* rhombohedral LiRhO2 (10-14) covered by cubic TiN (100): r2SCAN+rVV10 shortest distance across 2.08 Å, interface dipole 0.206 eV
* triclinic HfZrO4 (101) [baddeleyite (-101)] covered by 3C-Ag (110): r2SCAN+rVV10 shortest distance across 2.27 Å, interface dipole 0.405 eV
* orthorhombic SrBi2Ta2O9 (110) covered by hexagonal Ta3AlC2 (0001): r2SCAN+rVV10 shortest distance across 1.91 Å, interface dipole 1.10 eV
* tetragonal InPS4 (100) covered by CdI2-type PdTe2 (0001): r2SCAN+rVV10 shortest distance across 2.84 Å, interface dipole -0.660 eV
* rhombohedral RbSmO2 (10-14) covered by cubic SrMg (100), lattice match 3: r2SCAN+rVV10 shortest distance across 1.97 Å, interface dipole 2.45 eV
* P63/mmc Zr2InN(10-10) on Pmn21 Ag3PS4(010): r2SCAN+rVV10 shortest distance across 2.49 Å, interface dipole -1.34 eV
* hexagonal AlN (10-10) covered by hexagonal NbSe2 (0001): r2SCAN+rVV10 shortest distance across 2.32 Å, interface dipole 1.06 eV
* orthorhombic Sr2Ta2O7 (010) covered by 3C-Ag (110): r2SCAN+rVV10 shortest distance across 2.45 Å, interface dipole 0.676 eV
* cubic AlAs (110) covered by tetragonal V3B2 (201): r2SCAN+rVV10 shortest distance across 2.19 Å, interface dipole 0.0862 eV
* hexagonal Si3N4 (10-10) covered by hexagonal Hf (0001), lattice match 2: r2SCAN+rVV10 shortest distance across 2.12 Å, interface dipole -0.377 eV
* monoclinic Y2SiO5 (11-1) covered by hexagonal Ho (0001), lattice match 2: r2SCAN+rVV10 shortest distance across 2.19 Å, interface dipole 1.59 eV
* orthorhombic CaH2 (100) covered by face-centered cubic Al (111): r2SCAN+rVV10 shortest distance across 1.78 Å, interface dipole 1.21 eV
* tetragonal LaOF (001) covered by cubic TiN (100): r2SCAN+rVV10 shortest distance across 2.08 Å, interface dipole -0.540 eV
* monoclinic BaBiO3 (10-1) covered by cubic AcH2 (110): r2SCAN+rVV10 shortest distance across 2.40 Å, interface dipole -2.44 eV
* Fm-3m Co2MnSi(111) on Pm-3n Mo3Si(111): r2SCAN+rVV10 shortest distance across 2.34 Å
* P4/mmm TiAl(101) on R-3 Zn2SiO4(21-31): r2SCAN+rVV10 shortest distance across 1.94 Å, interface dipole 0.135 eV